First-principles data

When the initial uptake of tetrakis(dimethylamido)zirconium after the inhibitor acetylacetone (enol) (100 Pa; a layer with a one-molecule gap in each cell wherever it stays) on clean Cu(111) surface versus an a-SiO2 surface with 4.1 OH groups per nm² (precursor at 10 Pa) is calculated with transition-state theory on r²SCAN+rVV10 (no better than guessing on published processes) (remark: this method missed its lab check on sticking probabilities; first steps on ideal surfaces, not a film's selectivity; one patch of a glass that a learned potential made; the limits are for a further step that takes 1 s or no time; the slab has a lower form; this approach missed its lab check on selectivity; uptake on Cu(111) may be too high; uptake on SiO2 may be too high), the lower limit of log10 of the uptake rate on Cu(111) over that on SiO2 (150 °C) is -11.8, the lower limit of log10 of the uptake rate on Cu(111) over that on SiO2 (250 °C) is -13.7, the lower limit of log10 of the uptake rate on Cu(111) over that on SiO2 (350 °C) is -14.9, the upper limit of log10 of the uptake rate on Cu(111) over that on SiO2 (150 °C) is 0.0, the upper limit of log10 of the uptake rate on Cu(111) over that on SiO2 (250 °C) is 0.0 and the upper limit of log10 of the uptake rate on Cu(111) over that on SiO2 (350 °C) is -0.1.